First-principles data

Task: estimate the r²SCAN-D4//ωB97X-D3(BJ) result for gaseous CuCl(N2) (name: chloro(dinitrogen)copper) (remark: not checked against measurements).
Answer: vertical ionization energy 9.84 eV, adiabatic ionization energy 9.85 eV, vertical electron affinity 0.26 eV, adiabatic electron affinity 0.64 eV and anion vertical detachment energy 1.25 eV

Task: estimate the r²SCAN-D4//ωB97X-D3(BJ) result for gaseous OtBu (name: tert-butoxyl radical) (remark: not checked against measurements).
Answer: vertical ionization energy 9.47 eV, adiabatic ionization energy (the cation is rearranged) 5.93 eV, vertical electron affinity 1.46 eV and anion vertical detachment energy 1.84 eV

Task: estimate the B2GP-PLYP-D3(BJ)//ωB97X-D3(BJ) result for gaseous Te(OH)(OiPr) (name: hydroxo(isopropoxo)tellurium) (remark: not checked against measurements).
Answer: vertical ionization energy 8.18 eV, adiabatic ionization energy 7.85 eV, adiabatic electron affinity 1.11 eV and anion vertical detachment energy 2.63 eV

Q: What does CCSD(T)//ωB97X-D3(BJ) give for gaseous Si(NCO) (name: (isocyanato)silicon) (remark: not checked against measurements)?
A: The vertical ionization energy is 7.08 eV, the adiabatic ionization energy is 6.90 eV, the vertical electron affinity is 1.11 eV, the adiabatic electron affinity is 1.30 eV and the anion vertical detachment energy is 1.44 eV.

Task: estimate the PBE0-D3(BJ)//ωB97X-D3(BJ) result for gaseous IrF6 (name: iridium hexafluoride) (remark: not checked against measurements).
Answer: vertical ionization energy 13.34 eV and adiabatic ionization energy 13.18 eV

Task: estimate the PBE0-D3(BJ)//ωB97X-D3(BJ) result for gaseous SiMe2(nPr) (name: dimethyl(propyl)silicon) (remark: not checked against measurements).
Answer: vertical ionization energy 7.09 eV, adiabatic ionization energy 6.03 eV, vertical electron affinity 0.17 eV and anion vertical detachment energy 1.33 eV

Q: What does B2GP-PLYP-D3(BJ)//ωB97X-D3(BJ) give for gaseous ZrCl2(NEt2) (name: dichloro(diethylamido)zirconium) (remark: not checked against measurements)?
A: The vertical ionization energy is 6.74 eV, the adiabatic ionization energy (the cation is rearranged) is 6.41 eV, the vertical electron affinity is 0.70 eV, the adiabatic electron affinity is 0.78 eV and the anion vertical detachment energy is 0.83 eV.

Q: What does ωB97M-V//ωB97X-D3(BJ) give for gaseous SnF4(AsH3) (name: (arsine)tetrafluorotin) (remark: not checked against measurements)?
A: The vertical ionization energy is 11.72 eV, the adiabatic ionization energy (the cation is in loosely held pieces) is 9.74 eV, the vertical electron affinity is 0.78 eV, the adiabatic electron affinity (the anion is in loosely held pieces) is 2.24 eV and the anion vertical detachment energy (the anion is in loosely held pieces) is 4.15 eV.

Q: What does PBE0-D3(BJ)//ωB97X-D3(BJ) give for gaseous ZrCl3(OtBu) (name: (tert-butoxo)trichlorozirconium) (remark: not checked against measurements)?
A: The vertical ionization energy is 10.45 eV, the adiabatic ionization energy is 9.75 eV, the vertical electron affinity is 0.19 eV, the adiabatic electron affinity is 0.93 eV and the anion vertical detachment energy is 1.85 eV.

Q: What does PBE0-D3(BJ)//ωB97X-D3(BJ) give for gaseous IF (name: iodine monofluoride) (remark: not checked against measurements)?
A: The vertical ionization energy is 10.43 eV, the adiabatic ionization energy is 10.38 eV, the vertical electron affinity is 1.31 eV, the adiabatic electron affinity is 2.23 eV and the anion vertical detachment energy is 3.30 eV.

Task: estimate the r²SCAN-D4//ωB97X-D3(BJ) result for gaseous Cu(dmap)2 (name: bis(1-dimethylamino-2-propoxo)copper) (remark: not checked against measurements).
Answer: vertical ionization energy 6.31 eV, adiabatic ionization energy 5.99 eV and adiabatic electron affinity (the anion is rearranged) 0.70 eV

Q: What does CCSD(T)//ωB97X-D3(BJ) give for gaseous Sn(SH)2 (name: bis(sulfanyl)tin) (remark: not checked against measurements)?
A: The vertical ionization energy is 9.09 eV, the adiabatic ionization energy is 8.87 eV, the vertical electron affinity is 0.85 eV, the adiabatic electron affinity is 1.16 eV and the anion vertical detachment energy is 1.51 eV.

Task: estimate the PBE0-D3(BJ)//ωB97X-D3(BJ) result for gaseous PMe2 (name: dimethylphosphorus) (remark: not checked against measurements).
Answer: vertical ionization energy 8.21 eV, adiabatic ionization energy 7.98 eV, vertical electron affinity 0.39 eV, adiabatic electron affinity 0.47 eV and anion vertical detachment energy 0.50 eV

Q: What does ωB97M-V//ωB97X-D3(BJ) give for gaseous [ZnF2]2 (name: zinc difluoride dimer) (remark: probably too low, as the hole spreads too widely)?
A: The vertical ionization energy is 13.23 eV.

Task: estimate the ωB97M-V//ωB97X-D3(BJ) result for gaseous CoCl2(PMe3) (name: dichloro(trimethylphosphine)cobalt) (remark: not checked against measurements; spin-contaminated).
Answer: vertical ionization energy 8.76 eV

Task: estimate the ωB97M-V//ωB97X-D3(BJ) result for gaseous CuCp(CNMe) (name: (cyclopentadienyl)(methyl isocyanide)copper) (remark: not checked against measurements).
Answer: vertical ionization energy 7.11 eV and adiabatic ionization energy 6.92 eV

Q: What does r²SCAN-D4//ωB97X-D3(BJ) give for gaseous SnH2I2 (name: dihydridodiiodotin) (remark: not checked against measurements)?
A: The vertical ionization energy is 9.12 eV, the adiabatic ionization energy is 8.97 eV and the adiabatic electron affinity is 1.94 eV.

Q: What does PBE0-D3(BJ)//ωB97X-D3(BJ) give for gaseous Cu(acac) (name: (acetylacetonato)copper) (remark: not checked against measurements; the double hybrid and the other functionals disagree)?
A: The vertical ionization energy is 7.84 eV and the adiabatic ionization energy is 7.48 eV.

Q: What does CCSD(T)//ωB97X-D3(BJ) give for gaseous BaH (name: barium monohydride) (remark: not checked against measurements)?
A: The vertical ionization energy is 4.78 eV, the adiabatic ionization energy is 4.76 eV, the vertical electron affinity is 0.80 eV, the adiabatic electron affinity is 0.84 eV and the anion vertical detachment energy is 0.85 eV.

Q: What does B2GP-PLYP-D3(BJ)//ωB97X-D3(BJ) give for gaseous SiEtF (name: ethylfluorosilicon) (remark: not checked against measurements)?
A: The vertical ionization energy is 8.76 eV, the adiabatic ionization energy is 8.43 eV, the vertical electron affinity is 0.27 eV and the anion vertical detachment energy is 0.54 eV.

Q: What does r²SCAN-D4//ωB97X-D3(BJ) give for gaseous WO (name: tungsten monoxide) (remark: not checked against measurements; a ground state's spin is unsure)?
A: The vertical ionization energy is 7.59 eV and the adiabatic ionization energy is 7.58 eV.

Task: estimate the B2GP-PLYP-D3(BJ)//ωB97X-D3(BJ) result for gaseous NbF4 (name: niobium tetrafluoride) (remark: not checked against measurements).
Answer: vertical ionization energy 8.92 eV, adiabatic ionization energy 8.16 eV, vertical electron affinity 0.42 eV, adiabatic electron affinity 1.59 eV and anion vertical detachment energy 2.44 eV

Task: estimate the r²SCAN-D4//ωB97X-D3(BJ) result for gaseous MgMe2 (name: dimethylmagnesium) (remark: not checked against measurements).
Answer: vertical ionization energy 8.31 eV and adiabatic ionization energy 7.93 eV

Task: estimate the PBE0-D3(BJ)//ωB97X-D3(BJ) result for gaseous Ir(PH3) (name: (phosphine)iridium) (remark: not checked against measurements).
Answer: vertical ionization energy 7.42 eV, adiabatic ionization energy 7.32 eV and vertical electron affinity 0.58 eV